Simulation summary

Task: estimate the PBEsol on rescaled r2SCAN geometries result for the Mo-Ti pair (Mo on Cu's site and Ti on Cu's site) in Cu [Fm-3m] (108-site supercell, 4.41 Å apart, on lattice sites 4.37 Å apart, sharing 2 host neighbours) (remark: the same calculation in r2SCAN missed its lab check on indium's pairs in Cu and Ag; the interaction reaches far, so further shells and periodic images may matter).
Answer: binding energy (positive if they attract) 0.177 eV

Task: estimate the transition-state theory on HSE06-D3(BJ)//r2SCAN+rVV10 with a CCSD(T) cluster correction result for the etch step (*N)2(*NH)SiCl + HF(g) + H2O(g) → (*N)2SiClF + *NH2 + H2O(g) (HF breaking the Si-N back bond (to *NH), with H2O as the proton's relay) on β-Si3N4(0001) with 6.0 Cl and 6.0 NH per nm² (1.50 nm² cell) (remark: r2SCAN+rVV10 missed its lab check on barriers; a lower path may exist; the path runs on past a lower adduct).
Answer: log10 of the rate constant of crossing the barrier in s⁻¹ (from the adsorbed state, 25 °C) -31.7, log10 of the rate constant of crossing the barrier in s⁻¹ (from the adsorbed state, 250 °C) -14.3 and log10 of the rate constant of crossing the barrier in s⁻¹ (from the adsorbed state, 600 °C) -5.2

Task: estimate the DFT-r2SCAN result for Ti substituting for Co at the B20 CoSi(001)/O-terminated α-quartz SiO2(0001) coincidence interface (most stable site, solute coverage 1 atom per 1.54 nm², 8:7 coincidence cell, 0° rotation, SiO2 strained 2.9% and 1.8%) (remark: an idealized interface, with no sites tried inside the SiO2; the partner has distorted; r2SCAN probably overstates its magnetism; the host has moments that may be an artifact; the interface was relaxed in a higher electronic state).
Answer: shortest Ti-O distance from the solute 2.01 Å, shortest Ti-Co distance from the solute 2.42 Å, shortest Ti-Si distance from the solute 2.54 Å, Bader charge of the Ti solute 1.50 e, Hirshfeld magnetic moment of the Ti solute 0.22 μB and Voronoi volume of the Ti solute 14.4 Å³

Task: estimate the rev-vdW-DF2 result for the reaction Al(dmap)(CH3)* → Al(dmap)* + CH3* on Al/Cu-terminated η2-CuAl(001) (axes b < c < a) (dmap: 1-dimethylamino-2-propoxide) (remark: this method puts whole depositions too far uphill).
Answer: reaction energy (each species adsorbed separately) -0.08 eV